According to PBE, the (010) face of TaNbW$_2$Mo$_2$ in Amm2 (slab thickness = 4.5 Å) has a work function φ of 4.6 eV.